Calculated properties

CsPt2Se3 (R-3m), +1% (0001) biaxial strain, out-of-plane dimension fixed by HSE06@PBE => computed minimum direct band gap 1.640 eV
ordered ZnSe0.25S0.75 (P-43m) by GGA-PBE => computed minimum direct band gap 1.920 eV
Sc3InAlN5 (I4mm), biaxially strained by +1% in the (110) plane by GGA-PBEsol => computed minimum direct band gap 0.277 eV
Be2MgZn2O5 (Cm) by HSE06@PBE => computed minimum direct band gap 4.193 eV
ordered W0.5Mo0.5O3 (P2_1/m) by PBE0@PBE => computed minimum direct band gap 4.162 eV
Tl3SbS3 (R3m) by GW (G0W0 from PBE) => computed minimum direct band gap 1.781 eV
alpha-GeTe (R3m), -2.4% biaxial strain in the (0001) plane, other dimensions held by HSE (remark: doubtful: the step to a band edge, which was taken from another method's bands, may not hold here) => computed minimum direct band gap 0.483 eV
BaCaHf2O6 (P4/mmm), with the lattice vectors of BaSrHf2O6 by HSE06@PBE => computed minimum direct band gap 5.746 eV
InSbTe3, 2D sheet by BLYP => computed minimum direct band gap 0.946 eV
ordered Ge0.2Si0.8C (P3m1), with the lattice vectors of HfSi4C5 by GFN1-xTB (tight binding) => computed minimum direct band gap 3.023 eV
KLi2BN2 (I4/mmm), biaxially strained by +1.5% in the (110) plane by GGA-PBEsol => computed minimum direct band gap 3.865 eV
GeO (P4/nmm), at 1.5 GPa by LDA => computed minimum direct band gap 1.626 eV